Simulation summary

A (10-10) film of AuInPd2Sn2 (≈12-Å-thick layer, indices in the ordered crystal's lattice basis) was studied in vdW-DF2, where its DOS near EF (about ±0.2 eV) equals 0.375 states/eV per atom. the tetragonal CuFe4Rh5 (101) surface in P4/mmm (5.8 Å thick layer) was studied in r²SCAN+rVV10, where its DOS near EF (about ±0.2 eV) equals 0.511 states/eV per atom, its spin polarization near EF equals -45.19 % and its largest atomic spin magnetic moment equals 3.521 μ_B. The (001) surface of PdNi2P in Cmcm (9.7 Å film) was studied in HSE06, where its DOS near EF (about ±0.2 eV) equals 0.394 states/eV per atom. the tetragonal SeTe2Y3 (110) surface in I4/mmm (8.9 Å thick layer) was studied in HISS, where its DOS near EF (about ±0.2 eV) equals 0.447 states/eV per atom. rhombohedral AgAuPt2Sc4 in R-3m was studied in PBEsol, where its DOS near EF (about ±0.2 eV) equals 0.725 states/eV per atom, its GH equals 36.80 GPa, its aggregate Young's modulus Y (VRH) equals 100.7 GPa, its C11 equals 184.5 GPa, its C12 equals 102.8 GPa and its C13 equals 96.48 GPa. Within HSE06, the (101) surface of NiCu4 in I4/mmm (9.9 Å film) is found to have a DOS near EF (about ±0.2 eV) of 0.318 states/eV per atom. Within r2SCAN, the orthorhombic CoIr2Sc3 (010) surface in Cmmm (13.4 Å thick layer) is found to have a DOS near EF (about ±0.2 eV) of 0.546 states/eV per atom, a spin polarization near EF of -16.25 % and a largest atomic spin magnetic moment of 1.551 μ_B. Within r2SCAN, the trigonal Al3Rh2 (0001) surface in P-3m1 (10.2 Å thick layer) is found to have a DOS near EF (about ±0.2 eV) of 0.502 states/eV per atom. Within HSE06, the (101) surface of Hf2IrCo2 in P4/mbm (9.1 Å film) (remark: doubtful) is found to have a DOS near EF (about ±0.2 eV) of 0.463 states/eV per atom. the orthorhombic CHfTi2 (100) surface in Cmmm (9.2 Å thick layer) was studied in HSE06, where its DOS near EF (about ±0.2 eV) equals 0.633 states/eV per atom. Within WC, NaCl-type CeO is found to have a DOS near EF (about ±0.2 eV) of 1.549 states/eV per atom and an average Fermi velocity of 1.603 10⁵ m/s. A (100) film of AgAsFLa (≈8-Å-thick layer with the outermost F substituted by H, indices in the ordered crystal's lattice basis) was studied in r2SCAN, where its DOS near EF (about ±0.2 eV) equals 0.195 states/eV per atom. The (10-10) surface of layered LiMoO2 in R-3m (8.0 Å film) was studied in PBEsol (remark: doubtful: the cells may differ in a second way, such as a distortion that only some of them made, so their differences needn't come from the stated change), where its DOS near EF (about ±0.2 eV) equals 0.354 states/eV per atom. the monoclinic Ag3Au2Mg2 (100) surface in C2/m (4.4 Å thick layer) was studied in LDA, where its DOS near EF (about ±0.2 eV) equals 0.277 states/eV per atom. the rhombohedral Au2Sb2Sn (0001) surface in R-3m (8.0 Å thick layer) was studied in MS-B86bl, where its DOS near EF (about ±0.2 eV) equals 0.936 states/eV per atom. Within LDA, the monoclinic NiRh4Zn (010) surface in C2/m (11.8 Å thick layer) is found to have a DOS near EF (about ±0.2 eV) of 1.684 states/eV per atom.